Crystal, Space group, System, Method, Remark, Result
Cu2Al3, P-3m1, "free-standing 1.22 nm diameter [0001] nanowire, 40 atoms per repeat, as Al24Cu16, 300 K, current along the wire", r2SCAN, not checked against measurements, ballistic conductance 6.69 G₀; ballistic conductance per cross-sectional area 0.446 ×10¹⁵ S/m²; ratio to the bulk's ballistic conductance per area 0.839; ratio to the bulk's conductivity (at the same constant relaxation time) 0.335
orthorhombic AlCu₃, Pmmn, "freestanding 0.64-nm-diameter nanowire oriented along the [001] direction, transport along the wire at 300 K, repeat unit Al₃Cu₉ (12 atoms), axes chosen so that a is shorter than b", r2SCAN, not checked against measurements; partly reconstructed from the ideal cut; another spin state competes, ballistic conductance (Fermi level shifted by -0.2 eV) 3.05 G₀; ballistic conductance (Fermi level shifted by -0.1 eV) 3.22 G₀; ballistic conductance (Fermi level shifted by +0.1 eV) 2.76 G₀; ballistic conductance (Fermi level shifted by +0.2 eV) 3.08 G₀
cubic titanium(III) nitride (TiN), Fm3̄m, "freestanding 1.6-nm-diameter nanowire oriented along the [100] direction, 90 atoms/cell, cell formula Ti₄₅N₄₅, 300 K, I ∥ wire axis", r2SCAN, not checked against measurements, ballistic conductance 26.8 G₀; ballistic conductance per cross-sectional area 1.03 ×10¹⁵ S/m²; ratio to the bulk's ballistic conductance per area 0.915; ratio to the bulk's conductivity (at the same constant relaxation time) 0.656
cubic nickel (Ni), Fm3̄m, "freestanding 0.56-nm-diameter nanowire oriented along the [111] direction, temperature 300 K, axial current flow, 14 atoms in the 1D unit cell", RPBE on rescaled PBEsol geometries, not checked against measurements; a lower magnetic state may have been missed, ballistic conductance 2.17 G₀; ballistic conductance per cross-sectional area 0.660 ×10¹⁵ S/m²; ratio to the bulk's ballistic conductance per area 0.398; ratio to the bulk's conductivity (at the same constant relaxation time) 0.255; share of the ballistic conductance in the majority spin channel 27 %
hexagonal titanium (Ti), P6₃/mmc, "freestanding 0.58-nm-diameter nanowire oriented along the [0001] direction, temperature 300 K, axial current flow, 7 atoms in the 1D unit cell", PBEsol on rescaled r²SCAN geometries, not checked against measurements; partly reconstructed from the ideal cut; a lower magnetic state may have been missed, ballistic conductance (Fermi level shifted by -0.2 eV) 1.50 G₀; ballistic conductance (Fermi level shifted by -0.1 eV) 1.64 G₀; ballistic conductance (Fermi level shifted by +0.1 eV) 2.56 G₀; ballistic conductance (Fermi level shifted by +0.2 eV) 2.00 G₀
TaSi2, P6222, "free-standing 0.83 nm diameter [2-1-10] nanowire, 18 atoms per repeat, as Ta6Si12, 300 K, current along the wire", RPBE on rescaled r²SCAN geometries, not checked against measurements; partly reconstructed from the ideal cut, ballistic conductance (Fermi level shifted by -0.2 eV) 3.68 G₀; ballistic conductance (Fermi level shifted by -0.1 eV) 4.62 G₀; ballistic conductance (Fermi level shifted by +0.1 eV) 2.41 G₀; ballistic conductance (Fermi level shifted by +0.2 eV) 2.90 G₀
trigonal Al₃Pt₂, P3̄m1, "freestanding 0.75-nm-diameter nanowire oriented along the [101̄0] direction, 20 atoms/cell, cell formula Al₁₂Pt₈, 300 K, I ∥ wire axis", RPBE on rescaled r²SCAN geometries, not checked against measurements; partly reconstructed from the ideal cut; a lower structure may have been missed, ballistic conductance (Fermi level shifted by -0.2 eV) 1.83 G₀; ballistic conductance (Fermi level shifted by -0.1 eV) 1.84 G₀; ballistic conductance (Fermi level shifted by +0.1 eV) 1.79 G₀; ballistic conductance (Fermi level shifted by +0.2 eV) 1.49 G₀
cubic AlSc, Pm3̄m, "freestanding 1.01-nm-diameter nanowire oriented along the [110] direction, 20 atoms/cell, cell formula Al₁₀Sc₁₀, 300 K, I ∥ wire axis", r2SCAN, "not checked against measurements; magnetic here, unlike the bulk, perhaps spuriously", ballistic conductance (Fermi level shifted by -0.2 eV) 2.61 G₀; ballistic conductance (Fermi level shifted by -0.1 eV) 1.56 G₀; ballistic conductance (Fermi level shifted by +0.1 eV) 1.62 G₀; ballistic conductance (Fermi level shifted by +0.2 eV) 2.81 G₀
orthorhombic platinum monosilicide (PtSi), Pnma, "freestanding 0.95-nm-diameter nanowire oriented along the [001] direction, 28 atoms/cell, cell formula Pt₁₄Si₁₄, 300 K, I ∥ wire axis", r2SCAN, "not checked against measurements; partly reconstructed from the ideal cut; gapped, so only thermal carriers conduct and the value is very unsure", ballistic conductance 1.54 G₀; ballistic conductance per cross-sectional area 0.168 ×10¹⁵ S/m²; ratio to the bulk's ballistic conductance per area 0.429; ratio to the bulk's conductivity (at the same constant relaxation time) 0.121
Al3Hf, I4/mmm, "free-standing 0.48 nm diameter [110] nanowire, D022 structure, 6 atoms per repeat, as Al4Hf2, 300 K, current along the wire", r2SCAN, "not checked against measurements; partly reconstructed from the ideal cut; magnetic here, unlike the bulk, perhaps spuriously; another spin state competes", ballistic conductance 1.15 G₀; ballistic conductance per cross-sectional area 0.483 ×10¹⁵ S/m²; ratio to the bulk's ballistic conductance per area 1.04; ratio to the bulk's conductivity (at the same constant relaxation time) 0.592; share of the ballistic conductance in the majority spin channel 44 %
hexagonal rhenium (Re), P6₃/mmc, "freestanding 0.46-nm-diameter nanowire oriented along the [0001] direction, temperature 300 K, axial current flow, 5 atoms in the 1D unit cell", PBEsol on rescaled r²SCAN geometries, not checked against measurements; the relaxation wasn't fully converged; very sensitive to the Fermi level, ballistic conductance (Fermi level shifted by -0.2 eV) 1.73 G₀; ballistic conductance (Fermi level shifted by -0.1 eV) 1.26 G₀; ballistic conductance (Fermi level shifted by +0.1 eV) 1.56 G₀; ballistic conductance (Fermi level shifted by +0.2 eV) 3.25 G₀
trigonal Al₃Pd₂, P3̄m1, "freestanding 0.76-nm-diameter nanowire oriented along the [21̄1̄0] direction, 12 atoms/cell, cell formula Al₇Pd₅, 300 K, I ∥ wire axis", RPBE on rescaled r²SCAN geometries, not checked against measurements; partly reconstructed from the ideal cut, ballistic conductance (Fermi level shifted by -0.2 eV) 2.49 G₀; ballistic conductance (Fermi level shifted by -0.1 eV) 2.17 G₀; ballistic conductance (Fermi level shifted by +0.1 eV) 3.10 G₀; ballistic conductance (Fermi level shifted by +0.2 eV) 3.23 G₀